Calculated properties

1. UN₂ (uranium dinitride) [Fm3̄m]: HSE calculated direct gap Eg^dir 1.77 eV, calculated band gap with SOC 1.36 eV
2. rock-salt lanthanum antimonide: LDA magnetic moment per atom 0.00 Bohr magnetons per atom
3. Na2CdGeS4 [Pmn21]: HSE magnetic moment per atom 0.00 Bohr magnetons per atom
4. Ga₂Mo(311) [Fddd]: r²SCAN surface energy σ 1.57 J/m²
5. AgScO2 [R-3m]: r²SCAN E_f -2.38 eV per atom
6. Zn₁₆AuHo₂ [R3m]: r²SCAN bulk modulus K 100 GPa
7. Cu₄Ni₅ [I4/mmm]: r²SCAN bulk modulus K 194 GPa
8. Al₃PtTh [I4mm]: r²SCAN average volume per atom 19.7 A^3/atom
9. BaMgSn2 [Pnma]: r²SCAN D_calc 5.21 g/cc, energy above the convex hull of competing phases 52 meV atom⁻¹, cohesive energy of the solid 3.14 eV per atom, Fermi-level density of states 0.16 per eV per atom
10. Zn₂MgO₃ [Cmc2₁]: r²SCAN shear modulus μ 45 GPa, Young's modulus of elasticity 121 GPa
11. Zn3Se2S [Cc]: DD-RSH-CAM with spin-orbit coupling calculated bandgap energy 3.21 eV
12. cubic Laves phase W₂Zr(311): GGA-PBEsol vacuum work function 4.06 eV
13. B₄C (boron carbide) [Cm], Cr atom occupying a B lattice site: the study of a defect in HSE06 (with r2SCAN's lattice and size correction) EC − ED (HSE06) 2.63 eV, HSE06 defect acceptor level above the VBM 2.73 eV, deepest defect energy level above the VBM or below the CBM, whichever is closer (DFT-HSE06) 1.16 eV
14. Mo₂Hg₂O₇ [P2/c]: r²SCAN average volume per atom 15.2 A^3/atom
15. NdLiGeO₄ [Pbcn]: HSE (remark: 4f levels left out) calculated direct gap Eg^dir 6.10 eV
16. AlGeSe₃ [P3̄1m]: r²SCAN ε∞ (r2SCAN) 7.67
17. In₂SiSe [I4̄2d]: r²SCAN D_calc 4.83 g/cc, energy above the convex hull of competing phases 74 meV atom⁻¹, cohesive energy of the solid 3.27 eV per atom
18. TlVO₃ (thallium metavanadate) [Pbcm]: HSE calculated bandgap energy 4.35 eV
19. B1 zinc sulfide: r²SCAN bulk modulus K 98 GPa; vs observed: bulk modulus = 103.6 GPa (6-coordinate, high-pressure phase)
20. Mg(CH₅N₃)₆(BH₄)₂(112̄0) [R3̄]: r2SCAN+rVV10 (remark: perhaps lowered by a distortion) surface energy σ 0.24 J/m²
21. Sr₂SnO₄ (strontium orthostannate) [Pbam]: r2SCAN+rVV10 hole polaron level above the VBM 1.64 eV, self-trapping energy for holes 0.61 eV
22. Al₇MnGd₈O₂₄ [P1̄]: r²SCAN (remark: the magnetic order is undecided) magnetic moment per atom 0.60 Bohr magnetons per atom
23. YSeCl [Pmmn]: r²SCAN D_calc 3.78 g/cc, energy above the convex hull of competing phases -1 meV atom⁻¹, cohesive energy of the solid 5.04 eV per atom
24. tohdite (Al₅O₈H): r²SCAN calculated bandgap energy 5.93 eV
25. Sc2Ti2O7 [C2/m]: DD-RSH-CAM calculated bandgap energy 7.05 eV
26. GaAu₈K₄ [C2/m]: r²SCAN calculated bandgap energy 0.00 eV
27. ordered In₀.₅Al₀.₅N [Pmc2₁]: HSE calculated direct gap Eg^dir 2.56 eV, calculated band gap with SOC 2.56 eV, D_calc 5.56 g/cc, energy above the convex hull of competing phases 78 meV atom⁻¹; vs observed: In0.5Al0.5N (alloy, wurtzite, P63mc): optical gap = 2.56 eV (film, sputtered on sapphire, degenerate n-type 10^20-10^21 cm-3, Burstein-Moss shifted)
28. hexagonal Laves phase Os₂Zr: r²SCAN magnetic moment per atom 0.00 Bohr magnetons per atom
29. CeSi₂ (cerium disilicide) [I4₁/amd], (112) facet: BEEF-vdW, on RPBE's structures ΔE_ads of H* (DFT, BEEF-vdW) -0.05 eV, E_ads of CO (BEEF-vdW) -0.59 eV, BEEF-vdW adsorption energy of H relative to that of CO 0.54 eV
30. Al₃Ho₂(111) [Fdd2]: r²SCAN surface energy σ 1.35 J/m²
31. V₂Ca₂BaO₈ [R3̄]: r²SCAN E_f -3.12 eV per atom
32. Zr₃Sc₂Ge₄ [P2₁/c]: r²SCAN magnetic moment per atom 0.00 Bohr magnetons per atom